Calculated properties

1. magnetoplumbite-type Al12SrO19, (10-12) face, top layer half a plane of Al, then AlO, from the bulk band edges: r2SCAN meta-GGA conduction band minimum below the vacuum level 0.8 eV
2. CuGeSe3 in C2/m: r2SCAN+rVV10 E_exf 21.6 meV/Å², exfoliation energy 50 meV atom⁻¹, monolayer density of states at the Fermi level 0.32 per eV per atom, monolayer WF 5.34 eV, single-layer total magnetization 0.37 μB per formula unit
3. Ga2CoMn in P4/mmm, tetragonal, (100) face, top layer 2 Ga, then MnCo and, on the other side, top layer MnCo, then 2 Ga: r2SCAN meta-GGA mean surface excess energy per unit area 1.83 J/m^2, azimuthally averaged mean surface stress (tensile > 0) 1.5 N/m
4. ZnCdMg2S4 in I-42m, tetragonal, N substitutional on S (N_S): r2SCAN with HSE06 band edges number of unpaired electrons (q = +2) 1, number of unpaired electrons (q = +1) 0.00, number of unpaired electrons (q = 0) 1, number of unpaired electrons (q = -1) 0.00
5. GaCo6Mn5 in Cmmm, orthorhombic, (100) face, top layer GaCo6Mn5, then GaCo6Mn5: r2SCAN meta-GGA magnetic moment within the atomic spheres of the uppermost Mn atoms 3.52 μB, magnetic moment within the atomic spheres of the uppermost Co atoms 1.71 μB
6. Na2Cu(SO4)2·2H2O in P21/c, (100) surface, ending in half a plane of CuO2 over H, from the bulk band edges: r2SCAN meta-GGA VBM depth below vacuum 6.8 eV
7. La6BO6N3 in Cmcm, orthorhombic, neutral vacancy on the O sublattice (V_O), 8f (0, 0.12, 0.61), under oxygen-rich growth conditions: r2SCAN meta-GGA formation enthalpy 5.7 eV
8. rock-salt VN, dilute Hf substitutional on vanadium (Hf_V): r2SCAN meta-GGA solution enthalpy at the solid solubility limit 0.39 eV, volume change 7.5 Å³ per solute atom
9. PbBaI in R-3m, rhombohedral: r2SCAN+rVV10 E_exf 10.5 meV/Å², exfoliation energy 37 meV atom⁻¹, monolayer WF 4.68 eV, monolayer thickness t (top to bottom atomic plane) 9.22 Å, layer strain upon isolation from the bulk -0.4 %
10. RbLiHfS3 in Cmcm, Li on Rb's site: r2SCAN with HSE06 band edges PL FWHM (300 K, electron capture, initial charge +1) 0.59 eV
11. ZrBiO4 in P-1, triclinic, (010) face, top layer half a plane of O, then half a plane of O and Bi: r2SCAN meta-GGA unoccupied surface-state depth (Ec − Ess) 0.22 eV, isotropic surface stress f (tensile positive) 1.0 N/m
12. BaMg2Si2 in I4/mmm, (103) surface, ending in Mg over Si: r2SCAN meta-GGA WF 3.3 eV
13. Sn2Cu5Te7 in C2, monoclinic, (001) face, top layer Cu, then Te and, on the other side, top layer Te, then Cu: r2SCAN+rVV10 mean surface excess energy per unit area 0.57 J/m^2, azimuthally averaged mean surface stress (tensile > 0) 0.2 N/m
14. CaSrO2 in R-3m, rhombohedral, (21-34) face, top layer CaSrO2, then CaSrO2: r2SCAN meta-GGA surface formation energy 1.1 J/m^2
15. Pb2B2O5 in P1, interstitial Pb: r2SCAN with HSE06 band edges (remark: further charges may be stable) transition level ε(+1/+2) measured from the VBM 2.17 eV, transition level ε(+1/+2) measured down from the CBM 1.60 eV, transition level ε(0/+1) measured from the VBM 2.63 eV, donor ionization energy (0/+1) 1.13 eV
16. Be13Gd in Fm-3c, cubic, (100) face, top layer half a plane of Gd, then 2 Be: r2SCAN meta-GGA WF 3.4 eV
17. Zn3V in P4/mmm, tetragonal, (111) face, top layer Zn3V, then Zn3V: r2SCAN meta-GGA surface formation energy 1.4 J/m^2
18. orthorhombic LaInO3 in Pnma, interstitial H: HSE06 hybrid DFT transition level ε(-1/+1) measured from the VBM 3.92 eV, transition level ε(-1/+1) measured down from the CBM 0.39 eV
19. monoclinic HfO2 in P21/c, Si on Hf's site next to Zr on Hf's site: PBE0 (remark: some electrons of Si_Hf–Zr_Hf(-2) may be the host's own) transition level ε(-2/-1) measured from the VBM 5.36 eV
20. SrSnO3 in Cmcm, Ni on Sn's site: r2SCAN with HSE06 band edges (remark: further charges may be stable) emission bandwidth at room temperature for hole capture by a center of charge -1 0.56 eV
21. Tb6CoTe2 in Pmc21, (001) surface, ending in Tb over Tb and Te: r2SCAN+rVV10 WF 2.9 eV
22. AlCo2U2 in P4/mbm, tetragonal, (110) face, top layer U, then 2 Al and, on the other side, top layer Co, then U2Co2: r2SCAN meta-GGA mean surface excess energy per unit area 1.69 J/m^2, azimuthally averaged mean surface stress (tensile > 0) 1.4 N/m
23. IrSe2 in P-1: r2SCAN+rVV10 electron affinity (EA) of a single layer 4.58 eV, monolayer thickness t (top to bottom atomic plane) 2.96 Å, center-to-center distance between adjacent layers in the bulk 5.87 Å, shortest interlayer contact 3.65 Å
24. Sn(IO3)4 in P-1, F on O's site, site 2i at 0.27 0.14 0.55: r2SCAN+rVV10 with HSE06 band edges transition level ε(-1/+1) measured from the VBM 2.60 eV, transition level ε(-1/+1) measured down from the CBM 1.61 eV